Compound; Symmetry; System; Functional; Remark; Electron affinity (EA) [eV]
CuPS; Pnma, no. 62; (010) face, t_film = 7.1 Å; HSE06; -; 5.33
Cs2Rb2OAt2; I4/mmm; (100) surface, 11.3 Å film; HSE06; -; 1.67
TiRuO3; P2_1/m, no. 11; (110) face, t_film = 10.8 Å; PBEsol; -; 4.45
Zn2SeTe; Cm, no. 8; (010) face, t_film = 8.3 Å; PBEsol; -; 3.57
lithium hafnium chloride; -; nanosheet; rMS-RPBEl; -; 3.58
In2AsSb; Pmc2_1, no. 26; (110) face, t_film = 15.4 Å; r2SCAN; -; 4.21
NbO2I; -; substitutional Br impurity at the I site in a sheet, 25% Br doping; r2SCAN; doubtful; 5.03
germanium(IV) sulfide; Fdd2, no. 43; (010) face, t_film = 20.7 Å; HSE06; -; 4.25
aluminium selenide; Imm2, no. 44; (110) face, t_film = 14.5 Å; HSE03; -; 3.79
AlSiCN; P3m1, no. 156; (11-20) face, t_film = 10.8 Å; WC; -; 3.30
CaTl2I4; C2/m, no. 12; (100) face, t_film = 19.6 Å; HSE06; doubtful: the cells may differ in a second way, such as a distortion that only some of them made, so their differences needn't come from the stated change; 2.81
ScBN2; C2/m, no. 12; (001) face, t_film = 9.8 Å; r2SCAN; -; 4.62
KSrBr3; Cmcm, no. 63; (110) face, t_film = 12.6 Å; r2SCAN+rVV10; -; 2.16
K2CN2; C2/m; (100) surface, 5.4 Å film; PBEsol; -; 0.61
beryllium hydride; I-42d, no. 122; (110) face, t_film = 11.1 Å; PBEsol+D3; -; 3.96
cotunnite-type manganese difluoride; -; (001) face, t_film = 6.9 Å; r2SCAN; not the ground state; 3.40
RhPoBr; C2/m, no. 12; nanosheet, 3L; optB88-vdW; -; 4.35
CsKSiH6; F-43m, no. 216; (110) face, t_film = 11.4 Å; SCAN; -; 1.81
AcAt3; P6_3/m, no. 176; (0001) face, t_film = 4.9 Å; HSE06; -; 2.96
GaPbIO6; P312, no. 149; (11-20) face, t_film = 5.2 Å; HSEsol; -; 3.73
In2Al3P2As3; C2, no. 5; (100) face, t_film = 9.1 Å; TM; -; 3.50
AgHg2AlSe4; I-42m, no. 121; (100) face, t_film = 15.0 Å; HSE06; -; 4.97
CsAgSe4; P2_12_12_1, no. 19; (001) face, t_film = 13.9 Å; PBEsol; -; 2.81
SrTl2O2; R-3m, no. 166; nanosheet, 3L; r2SCAN+D3(BJ); -; 2.94